Simulation summary

At the HSE06 on r2SCAN geometries level, an O atom (bonded to 2 In and 1 Ga; 2.73 Å from the defect) at an O vacancy holding one H (charge -1; as H on metal; the missing O was bonded to 2 In and 2 Ga; nearest metals Ga at 2.0 Å, In at 2.2 Å, In at 2.4 Å, Ga at 2.5 Å and Ga at 3.3 Å) in amorphous ternary oxide containing indium and gallium in a mole ratio of 3 to 1 (remark: such values missed their lab check; a learned potential made the glass; it may ionize in a larger cell; metals trap two of the electrons, and in HSE06 such forms are almost never as stable as charge +1; includes a lasting rearrangement of the glass) shows a quadrupole coupling C_Q of ¹⁷O of 5.06 MHz.
According to LDA, tetragonal P42/nmc Hf0.5Zr0.5O2 with La substituting 12.5% of the cation sites and charge-compensating vacancies on 3.12% of the O sites (clamped to the polar phase's (111) plane at 0% biaxial strain, in its own lowest orientation, one quasi-random Hf14Zr14La4O62 cell) (remark: not checked against measurements; the tetragonal cell is distorted, and is tetragonal only on average) has a shortest edge of the pseudocubic cell of 5.102 Å, a middle edge of the pseudocubic cell of 5.127 Å and a longest edge of the pseudocubic cell of 5.128 Å.
According to r2SCAN+rVV10, HNEt2 adsorbed on α-quartz SiO2(0001) with 9.7 geminal silanols per nm² (coverage 0.70 per nm², intact) (remark: this method missed its lab check; at best metastable, as a reacted form is lower in r2SCAN+rVV10) has an adsorption energy (negative if bound) of -0.83 eV.
At the LDA on rescaled PBEsol geometries level, the (5 -1 1) surface plane of cubic Ir in Fm-3m (unreconstructed, vicinal to (100)) (remark: not checked against measurements) shows a surface energy of 3.52 J/m2.
According to r2SCAN on HSE06 geometries, N at the O position (NO) in orthorhombic HfO2 in Pca21 (charge +2, spin 1/2, on the O site with 3 Hf at a mean 2.10 Å, about C1 symmetry, nucleus: Hf with 7 O at 2.03 to 2.42 Å, 3.22 Å from the atom with the most spin) (remark: the electron may be partly the host's own) has a net spin on the atom (in its Voronoi cell) of 0.008 electrons.
At the LDA on r2SCAN+rVV10 geometries level, a free-standing (101) slab of tetragonal (P42/nmc) Hf0.5Zr0.5O2 with 5 cation layers (indexed on a 3.6 × 3.6 × 5.2 Å cell, Hf and Zr in alternate planes, with 1 HCl taken up on each face per 45 Å² cell) (remark: not checked against measurements) shows a surface energy (mean of both faces, relative to the crystal and free HCl at 0 K) of 0.66 J/m2, an energy relative to the bulk monoclinic (P21/c) phase and free HCl at 0 K of 269.5 meV per cation, an energy of the crystal that it was cut from relative to the bulk monoclinic (P21/c) phase of 84.7 meV per cation and an energy change from the bare film (per HCl taken up, negative if favorable) of -2.214 eV.
According to rev-vdW-DF2 on r2SCAN+rVV10 geometries, one H2 molecule in amorphous SiOₓ with x = 1.5 (modelled as Si44O66) (at one cell's bottleneck, in a ring of 6 Si and 6 O atoms, centred 2.23 Å from the nearest atom of the undisturbed glass, closest contact H to O 2.46 Å) (remark: not checked against measurements; the glass is a bond-switching model) has a barrier to permeation (highest point of the easiest path through the glass, relative to the free gas) of 0.35 eV and a barrier to diffusion (highest point of the easiest path through the glass, relative to the lowest site) of 0.50 eV.
At the PBE0-D3(BJ)//ωB97X-D3(BJ) level, the gas-phase ion-pair formation e⁻ + [GaH3]2 → GaH3⁺ (as loosely held pieces) + GaH3⁻ + e⁻ (remark: not checked against measurements) shows a thermochemical threshold energy at 0 K of 10.84 eV.
At the optB88-vdW//rev-vdW-DF2 level, the reaction Ni(iPr-amd)* + H* → Ni* + HiPr-amd* on Al/Ni-terminated NiAl(110) (HiPr-amd: N,N'-diisopropylacetamidine, iPr-amd: N,N'-diisopropylacetamidinate) (remark: the same calculation in rev-vdW-DF2 missed its lab check; the saddle is only one stage's, and another may be higher; a much lower path may exist; DFT didn't follow the whole path) shows an activation barrier from the separately adsorbed reactants of 1.46 eV.
At the rev-vdW-DF2//r2SCAN+rVV10 level, a neutral B atom on Ga's site in GaN (0001) growth surface, 2×2, with N adatoms and H surface coverage (1.05 nm² cell) (remark: r2SCAN+rVV10 missed its lab check; includes a rearrangement of the surface; the dopant has lost some of that site's bonds) shows a segregation energy from the fifth atomic layer to the top atomic layer (a site that bears an adatom) (negative if favourable) of 0.37 eV.
At the r2SCAN level, a Ga atom (bonded to 4 O; 3.30 Å from the defect) at interstitial H (charge -1; as H on metal; nearest metals Zn at 1.8 Å, In at 1.8 Å, In at 2.6 Å, In at 3.2 Å and Ga at 3.3 Å) in amorphous-phase InGaZnO4 (remark: not checked against measurements; a learned potential made the glass; usually not the lowest form at this charge; includes a lasting rearrangement of the glass; without the cell's charged background, about 0.2 eV higher per unit of positive charge; with the core hole its sign may differ) shows an initial-state Ga 1s binding-energy shift (relative to its element's mean in the defect-free film) of 0.08 eV and an initial-state Ga 1s binding-energy shift (relative to the same atom without the defect) of -0.01 eV.
According to r2SCAN, hydrogen-occupied oxygen vacancy (one H) in a-In-Ga-Zn-O, metal atomic ratio In:Ga:Zn = 1:3:6 (charge 0, with H bonded to Ga at 1.59 Å, Zn at 1.72 Å, and 2.29 Å from the nearest O) (remark: a learned potential made the glass) has a Bader charge of H of -0.46 e.
According to r2SCAN, Si at an W site in a-W2C (mean over sites) (remark: not checked against measurements; a learned potential made the glass) has a substitution energy (against bulk Si and bulk W) of 0.58 eV.
According to detailed balance with unit sticking on RPBE//rev-vdW-DF2, HCHO adsorbed on Si-terminated ZrSi2(021) (axes c < a < b) (remark: the same calculation in rev-vdW-DF2 missed its lab check on binding energies) has a log10 of the desorption rate constant in s⁻¹ (200 °C) of 4.7, a log10 of the desorption rate constant in s⁻¹ (300 °C) of 6.8 and a log10 of the desorption rate constant in s⁻¹ (400 °C) of 8.3.
According to PBEsol, Al/Mo co-substituted anatase TiO2 with 2 Al and 1 Mo on the Ti sublattice per 16 f.u. (lowest arrangement found, stress-free, space group P-4m2) (remark: not checked against measurements) has a lowest zone-center optical phonon (48-atom cell, no LO-TO splitting) of 72 cm-1 and a highest zone-center optical phonon (48-atom cell, no LO-TO splitting) of 823 cm-1.
At the RPBE//r2SCAN+rVV10 level, the reaction GeH3Cl(g) → GeH3* + Cl* (dissociative adsorption; the two halves go to facing atoms of two dimer rows) at whichever two nearby dimer atoms give the lowest path (bare Si and bare Si) on 2×1-reconstructed clean Si(001) (2.36 nm² cell) (remark: not checked against measurements; a state with two lone dangling bonds may have a lower, spin-polarized form) shows a reaction energy (from the separated reactants to the product) of -1.54 eV.